- amorphous HfO2 with 6.7 OH per nm², diethylzinc adsorbed on a full inhibitor layer of (dimethylamino)trimethylsilane (bound by SiMe3(NMe2) + H* → SiC3H9* + C2H7N; 2.5 per nm²), less one molecule per cell,, 1.19 nm² cell: r2SCAN+rVV10 (remark: not checked against measurements; one patch of a glass that a learned potential made) adsorption energy of the intact molecule, negative when bound -0.98 eV
- pristine Cu(111), RuO4 adsorbed on a full inhibitor layer of butyltrihydroxysilane (bound by Si(nBu)(OH)3 → SiC4H11O3* + ½ H2; 5.4 per nm²), less one molecule per cell,, lateral cell area: 1.48 nm²: rev-vdW-DF2//r2SCAN+rVV10 (remark: not checked against measurements; includes a rearrangement of the surface; it binds more strongly between the inhibitors; the reference layer relaxed to a lower form) adsorption energy of the intact molecule, negative when bound -0.69 eV
- clean TiN(100), tricarbonyl(trimethylenemethane)ruthenium adsorbed on a full inhibitor layer of isopropanol (bound by iPrOH → C3H7O* + ½ H2; 5.0 per nm²), less one molecule per cell,, lateral cell area: 1.78 nm²: rev-vdW-DF2//r2SCAN+rVV10 (remark: not checked against measurements; its electronic state is in doubt) adsorption energy of the intact molecule, negative when bound -0.47 eV
- non-crystalline SiO2 with 4.1 surface OH groups per square nanometer, tricarbonyl(trimethylenemethane)ruthenium adsorbed on a full inhibitor layer of (dimethylamino)dimethyl(octyl)silane (bound by SiMe2(nOct)(NMe2) + H* → SiC10H23* + C2H7N; 2.8 per nm²), lateral cell area: 1.45 nm²: optB88-vdW//r2SCAN+rVV10 (remark: not checked against measurements; one patch of a glass that a learned potential made; the slab has a lower form) adsorption energy of the intact molecule, negative when bound -1.05 eV
- bare Ru(0001), HfCl4 adsorbed on a full inhibitor layer of 1,2-ethanedithiol (bound by ethanedithiol → C2H5S2* + ½ H2; 3.2 per nm²), less one molecule per cell,, 1.57 nm² cell: r2SCAN+rVV10 (remark: not checked against measurements) adsorption energy of the intact molecule, negative when bound -2.90 eV
- bare W(110), H2 adsorbed on a full inhibitor layer of (dimethylamino)trimethylsilane (bound by SiMe3(NMe2) → SiC5H14N* + ½ H2; 2.0 per nm²), 1.48 nm² cell: RPBE//r2SCAN+rVV10 (remark: r2SCAN+rVV10 missed its lab check on layers' densities and losses) adsorption energy of the intact molecule, negative when bound 0.04 eV
- hydroxylated m-ZrO2(-111) with 4.5 bridging OH/nm², tetrakis(dimethylamido)hafnium adsorbed on a full inhibitor layer of acetic acid (bound by AcOH + OH* → C2H3O2* + H2O; 4.5 per nm²), lateral cell area: 1.33 nm²: HSE06-D3(BJ)//r2SCAN+rVV10 (remark: not checked against measurements) adsorption energy of the intact molecule, negative when bound -0.91 eV
- Mo(110) with a (2×1) overlayer of 0.5 ML O in threefold hollow sites, MoCl5 adsorbed on a full inhibitor layer of butanethiol (bound by BuSH → C4H9S* + ½ H2; 5.0 per nm²), lateral cell area: 1.82 nm²: rev-vdW-DF2//r2SCAN+rVV10 (remark: not checked against measurements; the adsorbed precursor is ionized, so this holds only at about one per cell) adsorption energy of the intact molecule, negative when bound -1.31 eV
- β-phase Si3N4 (0001) facet with areal densities [Cl] = 6.0 nm⁻² and [NH] = 6.0 nm⁻², tricarbonyl(trimethylenemethane)ruthenium adsorbed, lateral cell area: 1.50 nm²: optB88-vdW//r2SCAN+rVV10 (remark: not checked against measurements) adsorption energy of the intact molecule, negative when bound -0.48 eV
- bare noncrystalline Al2O3, tetrakis(dimethylamido)hafnium adsorbed on a full inhibitor layer of aniline (bound by aniline → C6H6N* + H*; 2.7 per nm²), lateral cell area: 1.11 nm²: ωB97M-V//r2SCAN+rVV10 (remark: not checked against measurements; one patch of a glass that a learned potential made) adsorption energy of the intact molecule, negative when bound -1.41 eV
- model Ru native oxide: disordered RuO2 overlayer on Ru(0001), 3.8 OH per nm², tricarbonyl(trimethylenemethane)ruthenium adsorbed on a full inhibitor layer of pyridine (bound by pyridine → pyridine*; 1.9 per nm²), less one molecule per cell,, lateral cell area: 1.57 nm²: r2SCAN+rVV10 (remark: not checked against measurements; one patch of a glass that a learned potential made) adsorption energy of the intact molecule, negative when bound -1.29 eV
- Si(100)-(2×1), with one NH2 and one H on each dimer, and every NH2 on the same side of the row, RuO4 adsorbed, 1.18 nm² cell: optB88-vdW//r2SCAN+rVV10 (remark: not checked against measurements; a lower, reacted state exists; an electron probably moves on adsorption) adsorption energy of the intact molecule, negative when bound -0.80 eV